Simulation summary

* triclinic C20H20S2 (space group P-1): LDA calculated band gap 2.8 eV